Simulation summary

Within harmonic transition-state theory on optB88-vdW//rev-vdW-DF2, the reaction cyclo[CCHCHCHCH]* + O* → cyclo[CCCHCHCH]* + OH* on Ir(100) (remark: the same calculation in rev-vdW-DF2 missed its lab check on barriers) is found to have a log₁₀(k1/s⁻¹), forward step, per site with θ = 1 for each adsorbed reactant, T = 200 °C of 2.3, a log₁₀(k1/s⁻¹), forward step, per site with θ = 1 for each adsorbed reactant, T = 300 °C of 4.1, a log₁₀(k1/s⁻¹), forward step, per site with θ = 1 for each adsorbed reactant, T = 400 °C of 5.4 and a 300 °C reverse rate constant per site at unit coverages, log10(k/s⁻¹) of 3.5.

adsorbed SiH3 on Ru(0001) bearing 1.3 preadsorbed 1,1,1,5,5,5-hexafluoroacetylacetonate (hfac) groups per nm² (1.59 nm² cell, hfac: hexafluoroacetylacetonate) was studied in r2SCAN+rVV10//rev-vdW-DF2 (remark: the same calculation in rev-vdW-DF2 missed its lab check on clean surfaces; the clean surface's cell may differ in width), where its ΔE_ads relative to the clean surface (positive = weaker adsorption) equals -0.02 eV.

Within HISS, an As vacancy with added H near the interface of Al2O3 on In-terminated InAs(001) (2.0 Å into the InAs from interface 1, the upper cation-terminated (001) face of InAs against Al2O3) (remark: one site in one model; includes a wider rearrangement of the stack; the defect moves or rebonds away from this site; its depth differs with its charge; not checked against measurements) is found to have an energy of reaction for passivation, with the atomic chemical potential fixed by H2 molecules and EF at the centre of the InAs band gap (negative if energy is released) of 0.80 eV.

Within PBE0-D3(BJ)//ωB97X-D3(BJ), the formation of Si(CH3)3(N(CH3)2) and AlH(CH3)2 by gas-phase ligand metathesis of SiH(CH3)2(N(CH3)2) with Al(CH3)3 (remark: not checked against measurements) is found to have a ΔH of reaction at 298 K of -2.9 kJ mol⁻¹.

An O atom (bonded to 2 Ga and 1 Zn; 3.61 Å from the defect) at an O vacancy (charge 0; the missing O was bonded to 2 Ga and 1 Zn; nearest metals Ga at 1.4 Å, Ga at 1.7 Å, Zn at 2.3 Å, Ga at 3.1 Å and Ga at 3.1 Å) in amorphous Ga-Zn oxide (Ga:Zn = 2:1) was studied in r²SCAN (remark: such values missed their lab check; a learned potential made the glass), where its ¹⁷O QCC (C_Q) equals 5.62 MHz and its EFG asymmetry parameter η equals 0.09.

Within r²SCAN, an iron-for-germanium substitution in rutile GeO2 [P42/mnm] (ground-state configuration in each charge state) (remark: not checked against measurements) is found to have a relaxation volume in charge state 0 of -1.5 Å^3.

a shorted capacitor of polar (Pca21) Hf0.5Zr0.5O2 (001) between Hf-ended HfN(111) electrodes (8 cation planes thick, ordered alloy, rock-salt HfN strained to fit the film, abrupt single-domain model, polarization counted from cubic fluorite, polarized from bottom to top, with one O moved from the film's outermost layer into the electrode at the top interface, one per 79 Å², neutral cell, planes counted from the interface that the polarization points away from) was studied in r2SCAN+rVV10 (remark: not checked against measurements; the electrode is strained by up to 5.3%; the film became distorted at an interface), where its out-of-plane polar offset Δz(cation–anion) at cation plane 2 equals 0.25 Å, its out-of-plane polar offset Δz(cation–anion) at cation plane 3 equals 0.26 Å, its out-of-plane polar offset Δz(cation–anion) at cation plane 4 equals 0.27 Å, its out-of-plane polar offset Δz(cation–anion) at cation plane 5 equals 0.26 Å, its out-of-plane polar offset Δz(cation–anion) at cation plane 6 equals 0.26 Å and its out-of-plane polar offset Δz(cation–anion) at cation plane 7 equals 0.20 Å.

ZrO2 (Pca2₁) doped with Ti at 12.5% of the cation sublattice (uniform cation-plane-crossing switching path through Pbcm (oxygen crosses), (001) film, ε_biax = 0%, one quasirandom Zr28Ti4O64 cell) was studied in r2SCAN+rVV10 (remark: this method missed its lab check; real films switch at far lower fields), where its homogeneous-switching coercive field from the path's steepest slope, forward equals 11.8 MV/cm and its Ec (intrinsic, max. path slope, backward) equals 11.9 MV/cm.

The germanium-vacancy pair (Ge_La–V_O) in hexagonal La2O3 (charge state +1, at the O site coordinated by 4 La at 2.37–2.45 Å) was studied in r²SCAN, where its O Bader charge (one atom, 3.6 Å from the defect center) equals -1.44 e, its La Bader charge (one atom, 3.8 Å from the defect center) equals 2.11 e, its q_Bader(La) averaged over 4 atoms 4.0 Å from the defect center equals 2.10 e, its O Bader charge (one atom, 4.4 Å from the defect center) equals -1.41 e, its La Bader charge (one atom, 5.4 Å from the defect center) equals 2.10 e and its La Bader charge (one atom, 5.5 Å from the defect center) equals 2.09 e.

Within r²SCAN, an additional Cl atom in a-Mo2C (averaged over structural models) (remark: not checked against measurements; a site's energy may be too low, if the glass itself settled; a most stable site has a host atom moved to another place, and a lower one may have been missed; the glass itself settled at a site, which makes this unsure; a learned potential made the glass) is found to have a zero-point correction to the solution energy at the most stable site from Cl2 gas of 0.04 eV.

An ordered monolayer of the alcohol C10H5F17O (R-OH → RO* + ½ H2, R = 1H,1H,2H,2H-perfluorodecyl) on bare (111)-oriented nickel surface (1-molecule cell, 3.21 molecules/nm²) was studied in BEEF-vdW on rev-vdW-DF2 geometries (remark: this kind of calculation missed its lab check; such changes were mostly too negative), where its ΔWF upon coating equals -0.39 eV.

AlN (P63mc) with Si on 1.39% of the Al sites (6.7×10²⁰ cm⁻³) (periodic array of neutral dopants, at the undoped r2SCAN lattice, site symmetry m) was studied in r²SCAN (remark: not checked against measurements; another form is close in energy, and other methods may prefer it), where its mean Si nearest-neighbour bond length equals 1.832 Å, its shortest nearest-neighbour bond length at the silicon atom equals 1.802 Å, its largest distance from Si to a nearest neighbor equals 1.912 Å, its displacement Δr of Si relative to the host lattice site equals 0.21 Å, its net magnetic moment per dopant equals 1 Bohr magnetons and its average nearest-neighbor distance of the replaced atom in the undoped crystal equals 1.891 Å.

the gas-phase dissociation SnMe3(SMe) → SnMe2(SMe) + CH3 was studied in CCSD(T)//ωB97X-D3(BJ) (remark: not checked against measurements), where its dissociation energy at 0 K equals 2.92 eV.

interstitial H in amorphous In-Ga-Sn-Zn oxide (In:Ga:Sn:Zn = 2:1:1:2) (mean over sites) was studied in HSE06 (relaxed in HSE06) (remark: a learned potential made the glass; not checked against measurements; leaves out levels buried in the valence band, so may be too shallow; some of its traps are shallow in r2SCAN, and may ionise in a larger cell), where its filled Kohn-Sham defect level relative to the conduction band minimum, charge -1, as a hydroxyl beside two trapped electrons equals -0.88 eV.

A Zn atom (bonded to 3 O; to 4 O without the defect; 3.83 Å from the defect) at an O vacancy (charge 0; the missing O was bonded to 1 Ga and 3 Zn; nearest metals Zn at 1.4 Å, Zn at 1.8 Å, Zn at 1.8 Å, Ga at 3.2 Å and Zn at 3.2 Å) in amorphous gallium zinc oxide with an atomic Ga:Zn ratio of 1:2 was studied in r²SCAN (remark: not checked against measurements; a learned potential made the glass; includes a lasting rearrangement of the glass; with the core hole its sign may differ), where its initial-state chemical shift of the Zn 1s binding energy from its mean in the defect-free film equals 0.51 eV and its Zn 1s binding energy shift in the initial-state approximation, relative to the same atom without the defect equals 0.49 eV.

thermal ALD of W on W(110) from WH2Cp2, then O3, then H2 (doses: 10 Pa for 2 s then 100 Pa for 10 s then 100 Pa for 10 s, with 5 s purges) was studied in a mean-field microkinetic model on rev-vdW-DF2 (worse than guessing on published processes) (remark: this model missed its lab check; the precursor already loosens a ligand as it lands; the model has no sink for the precursor's carbon, so any that stays limits growth; saturation is unsure, as dense layers rebuild the surface; no growth of W, with solid W17O47 favoured; that may be false, as this functional puts deposition too far uphill), where its net W GPC at 100 °C equals 0.00 atoms/nm² and its net W GPC at 200 °C equals 0.00 atoms/nm².